First-principles data

We ran rev-vdW-DF2 on a single Mg dopant replacing a host atom 4.2 Å under the Ru(0001) surface and found that its height of the magnesium atom over the uppermost atoms of the pristine surface is -4.20 Å, its Mg offset from the lattice site is 0.01 Å, its d_min(Mg–Ru) is 2.70 Å, its Bader charge on Mg is 1.50 e and its largest shift in a host atom's position is 0.07 Å.
We ran r²SCAN on nickel interstitial in amorphous CaMgSi₂O₆ (charge state +2, EF at midgap, averaged over the lowest-energy site of each cell) (remark: not checked against measurements; a learned potential made the glass) and found that its incorporation energy with respect to bulk Ni is 1.53 eV and its dissolution energy with respect to a free Ni atom is -3.06 eV.
We ran HSE06 on r²SCAN geometries on a Ga atom (bonded to 4 O at 1.83 to 1.86 Å) (the higher in coupling of 2 such) in amorphous InGaZnO4 (defect-free, quenched sample 8) (remark: such values missed their lab check; a learned potential made the glass) and found that its ⁷¹Ga NMR quadrupolar coupling parameter C_Q is 15.2 MHz.
We ran r²SCAN on a Ti atom (bonded to 1 O at 1.80 Å and 5 N at 2.13 to 2.35 Å; in the electrode's outer plane) in a stack of amorphous Ta₂O₅ film with TiN(001) top and bottom electrodes and 5.2 × 10¹⁴ cm⁻² of extra oxygen (remark: one small model of the interface) and found that its titanium net charge from Bader partitioning of the ground-state density is 2.08 e.
We ran r²SCAN-D4//ωB97X-D3(BJ) on the gas-phase dissociation Htriaz → (CH3)2CHNN + NHiPr (parent molecule: 1,3-diisopropyltriazene) (remark: not checked against measurements) and found that its bond cleavage energy at 0 K is 1.82 eV.
We ran HSE06 at r²SCAN's lattice on the C–C complex (C_O–C_O) in monoclinic hafnium oxide (charge -2, at a 4-fold site of O and a 3-fold site of O, C1 symmetry, local vibrational mode: the highest of 2, mainly a stretch of C-C) (remark: its lab check passed, but had no case like this) and found that its harmonic vibrational frequency is 999 cm^-1.
We ran rev-vdW-DF2//r²SCAN+rVV10 on the reaction Mo(CO)6 → Mo(CO)5* + CO* at a full inhibitor layer of bis(dimethylamino)dimethylsilane (bound by SiMe2(NMe2)2 → SiC6H17N2* + ½ H2; 2.0 per nm²) on bare Mo(110) (1.54 nm² cell) (remark: not checked against measurements; the inhibitors move aside, over an unknown barrier) and found that its E(adsorbed products) − E(separated reactants) is -2.59 eV.
We ran transition-state theory on RPBE//r²SCAN+rVV10 on the etch step (*Si)2(*SiF)Si• + COF2(g) → (*Si)2(*SiF)SiF + COF(g) (the dangling bond taking F from COF2) on Si(100)-(2×1), with one F on each dimer atom (1.18 nm² cell) (remark: r2SCAN+rVV10 missed its lab check on barriers; semilocal DFT tends to lower or remove radicals' barriers) and found that its log10 of the rate per vacant site in s⁻¹ for barrier crossing from the gas phase, 1 Torr and 25 °C is -19.2, its log10 of the rate per vacant site in s⁻¹ for barrier crossing from the gas phase, 1 Torr and 250 °C is -9.9 and its log10 of the rate per vacant site in s⁻¹ for barrier crossing from the gas phase, 1 Torr and 600 °C is -4.7.
We ran r²SCAN on a Ga atom (with a share of the trapped electrons; neighbours O at 1.86, 1.88 and 1.95 Å; nearest metal Zn at 2.34 Å; 2.62 Å from the defect) at interstitial H (charge -1; as a hydroxyl; nearest metals Zn at 2.3 Å, Zn at 2.4 Å, Ga at 2.5 Å, Ga at 2.6 Å and In at 2.6 Å) in amorphous phase of In-Ga-Zn-O with 3:1:1 cation stoichiometry (remark: not checked against measurements; a learned potential made the glass; it may ionize in a larger cell; metals trap two of the electrons, and in HSE06 such forms are almost never as stable as charge +1; without the cell's charged background, about 0.2 eV higher per unit of positive charge; with the core hole its sign may differ) and found that its initial-state chemical shift of the Ga 1s binding energy from its mean in the defect-free film is -0.16 eV and its initial-state Ga 1s core-level shift (CLS) from the same atom's binding energy in the pristine structure is -0.21 eV.
We ran r²SCAN+rVV10 on the removal of one surface atom as GeF(g) on F-covered Ge(100) at 9.4 F atoms/nm², starting from the clean p(2×2) buckled-dimer surface (1.28 nm² surface cell) (remark: not checked against measurements; a rebuilt layer, which a real surface needn't reach; an upper bound) and found that its removal energy of the most easily removed site found, with surface species providing any ligands is 4.24 eV.
When the reaction N-H* + AlMe2(OiPr) → N-AlMe2* + iPrOH (first ligand exchange) on β-Si3N4(0001) with 6.0 NH2 and 6.0 NH per nm² (1.50 nm² cell) is calculated with r²SCAN+rVV10, the zero-point energy correction to the activation barrier from the adsorbed state is -0.09 eV, the zero-point energy correction to the transition-state energy relative to the separated reactants is -0.05 eV, the ZPE(adsorbed pre-reaction complex) − ZPE(separated reactants) is 0.03 eV and the reaction zero-point energy change ΔZPE (infinitely separated reactants to infinitely separated products) is 0.00 eV.
When a single Rh adatom on the Rh_0.75Ag_0.25 surface alloy on Rh(111) (alloyed in the top layer only) is calculated with RPBE (remark: not checked against measurements; functionals disagree on its spin; the added element's arrangement is assumed), the Ed (hopping, easiest direction) is 0.905 eV and the adatom–surface atom exchange barrier, Eex is 1.212 eV.